Computed values

[harmonic transition-state theory on rev-vdW-DF2] CH3* + SiH2* formation from SiH2CH3* on the (210) plane of HfSi with a terminating Si layer (unit cell edges b < c < a) (remark: this method missed its lab check on barriers; the barrier may be far too high, as the path may not begin at the reactant's lowest pose): log₁₀ of the forward rate constant k_f (s⁻¹) at 200 °C = 0.4, log₁₀ of the forward rate constant k_f (s⁻¹) at 300 °C = 2.6, log₁₀ of the forward rate constant k_f (s⁻¹) at 400 °C = 4.1, log10(k_rev/s⁻¹) at 300 °C, per site at unit coverages = 8.3
[rev-vdW-DF2] antiparallel bilayer of boron phosphide on MoS2 in AbA Ba stacking, sites lettered from the bottom, anions in capitals, strained to a common lattice (remark: not checked against measurements): potential step (top vacuum minus bottom vacuum) = 168.4 mV, ω_shear (rigid layers) = 11.8 cm-1, rigid-layer breathing mode frequency = 55.7 cm-1
[vdW-DF2] CF3 adsorbed on bare W(110), coverage 0.88 per nm², intact (remark: at best metastable, as a reacted form is lower in r2SCAN+rVV10): shortest bond from adsorbate C to surface W = 2.27 Å
[PBEsol (partly with r²SCAN force constants) + T-matrix and Boltzmann transport] β-silicon nitride, Zr_Si center, neutral, 1e20 defects/cm³, averaged over directions (remark: the same calculation in r2SCAN missed its lab check; may not be converged in the phonon mesh; this method makes the pure crystal's conductivity far too high): lattice thermal conductivity κ_L at 300 K in the mass-only approximation for defect scattering = 86.9 W/m·K, lattice thermal conductivity κ_L at 300 K including only the force-constant perturbation of the defect = 77.9 W/m·K